r2SCAN+U gives La3FeO5 (lanthanum iron oxide) (Cm, monoclinic) a formation energy of -3.19 eV/atom. r2SCAN+rVV10 gives LiAg2DyCl6 (lithium silver dysprosium chloride) (R3, rhombohedral) a formation energy of -1.75 eV/atom. r2SCAN predicts that Na3Mn4O8 (sodium manganese oxide) (C2/m, monoclinic) has a largest atomic moment of 3.22 μB, a magnetisation of 0.00 T and a lead of parallel spins over the best other order of -53 meV per magnetic atom. r2SCAN predicts that cubic rhenium(VI) oxide (Pm-3m, cubic) has an energy above competing phases of -121 meV/atom. r2SCAN predicts that CuFe2S3Br (Cm) has a density of 3.94 g/cm³, an energy above competing phases of 81 meV/atom and a cohesive energy of 3.84 eV/atom. r2SCAN+U+rVV10 gives MnSb2F12 (P-1, triclinic) a largest atomic moment of 4.28 μB, a magnetisation of 0.00 T and a lead of parallel spins over the best other order of -2 meV per magnetic atom. r2SCAN+U gives Co2PdCl6 (cobalt palladium chloride) (P-3m1, trigonal) (remark: the magnetic order is undecided) a magnetic moment of 0.44 μB/atom. G₀W₀@r2SCAN predicts that KNaPtS2 (potassium sodium platinum sulfide) (Cmc2_1, orthorhombic) (start: r²SCAN) has a least direct gap by G0W0 from r2SCAN of 3.40 eV and an excess of the least direct gap over the band gap by G0W0 from r2SCAN of 0.53 eV. r2SCAN+rVV10 predicts that K3Ag3Sb2 (R-3m) has a volume of 30.1 Å³/atom. r2SCAN predicts that the V-Rh compound VRh (Pm-3m, cubic) has a magnetic moment of 0.98 μB/atom. r2SCAN+rVV10 predicts that Fe2CoIr (Imm2) has a largest atomic moment of 3.12 μB and a size of the spin polarisation at Fermi level of 40 %. PBEsol+DMFT at 600 K predicts that CoSbO4 (I4_1md, tetragonal) (double counting: following, kelvin: 600) has a magnetic ions' share of the states at the poorer edge of the gap by DMFT, taken as 0 if there is no gap or a wide band sets it of 0.0 %. PBE predicts that TlCoS2 (thallium cobalt sulfide) (R-3m, rhombohedral) has a formation energy of -0.33 eV/atom. PBE predicts that TiMo4B15 (titanium molybdenum boride) (P-6m2, hexagonal) has a magnetic moment of 0.00 μB/atom. r2SCAN+rVV10 predicts that PbCr2S4 (lead chromium sulfide) (P2/m, monoclinic) has a volume of 20.8 Å³/atom. r2SCAN predicts that Yb2GeS4 (P21/m) has a formation energy of -1.49 eV/atom.